Crystal, Symmetry, System, Functional, Remark, Result
orthorhombic Ti3AuAl2, Cmmm, -, DFT (PBEsol), -, DOS near EF (about ±0.2 eV) 1.010 states/eV per atom; polycrystalline shear modulus in the Voigt-Reuss-Hill approximation 59.34 GPa; Young's modulus E in the Hill approximation 155.4 GPa; Poisson's ratio (Voigt–Reuss–Hill average) 0.309; polycrystalline longitudinal sound velocity 5.577 km/s; aggregate shear-wave velocity VS 2.929 km/s
tetragonal Ti5AlPb2, I4/mcm, "(101) surface plane, 6.9 Å thick", DFT (PBEsol), -, DOS near EF (about ±0.2 eV) 1.320 states/eV per atom
tetragonal CaAgCuSi2, I-4m2, -, DFT (PBEsol), -, DOS near EF (about ±0.2 eV) 0.286 states/eV per atom; polycrystalline shear modulus in the Voigt-Reuss-Hill approximation 50.40 GPa; Young's modulus E in the Hill approximation 128.7 GPa; C11 162.3 GPa; C12 39.00 GPa; C13 72.10 GPa
trigonal NbW4Mo, P3m1, "(11-20) surface plane, 4.5 Å thick", r2SCAN meta-GGA, -, DOS near EF (about ±0.2 eV) 1.089 states/eV per atom
rhombohedral Y2PtTe, R-3m, "(11-20) surface plane, 8.2 Å thick", r2SCAN+D3(BJ), -, DOS near EF (about ±0.2 eV) 0.483 states/eV per atom
tetragonal Sc2ZrIn, I-4m2, "(100) surface plane, 4.3 Å thick", r2SCAN meta-GGA, -, DOS near EF (about ±0.2 eV) 1.468 states/eV per atom
monoclinic TiMoReS6, Cm, "free-standing 2D crystal, 1-layer-thick film", rVV10, -, DOS near EF (about ±0.2 eV) 0.222 states/eV per atom
B19 MoPt, -, "(110) surface plane, 5.8 Å thick", HSEsol, -, DOS near EF (about ±0.2 eV) 0.756 states/eV per atom
tetragonal VMo, P4/nmm, -, r2SCAN meta-GGA, -, DOS near EF (about ±0.2 eV) 0.745 states/eV per atom; mean Fermi speed 5.640 10⁵ m/s
cubic MnRuNiAl, F-43m, "(110) surface plane, 4.1 Å thick", HSE06 hybrid DFT, -, DOS near EF (about ±0.2 eV) 0.290 states/eV per atom; spin polarization near EF 7.25 %; highest spin magnetic moment among all atomic sites 4.144 μ_B
ScZr2Fe, -, "(001) film, about 8 Å thick (on the ordered crystal's own axes), with Ru for the outermost Fe", SOGGA, -, DOS near EF (about ±0.2 eV) 1.341 states/eV per atom
rhombohedral Ni3AuBi8, R-3, "(0001) surface plane, 11.2 Å thick", HISS, "doubtful: the cells may differ in a second way, such as a distortion that only some of them made, so their differences needn't come from the stated change", DOS near EF (about ±0.2 eV) 0.444 states/eV per atom